DFT results

With LAK on r²SCAN geometries, we obtain for an O atom (bonded to 2 In, 1 Ga and 1 Zn; 3.01 Å from the defect) at an O vacancy holding one H (charge -1; as H on metal; the missing O was bonded to 3 In and 1 Ga; nearest metals In at 2.1 Å, In at 2.3 Å, Ga at 2.4 Å, In at 2.6 Å and Ga at 3.7 Å) in amorphous InGaZnO4 (remark: such values missed their lab check; a learned potential made the glass; metals trap two of the electrons, and in HSE06 such forms are almost never as stable as charge +1) a quadrupole coupling C_Q of ¹⁷O of -1.47 MHz.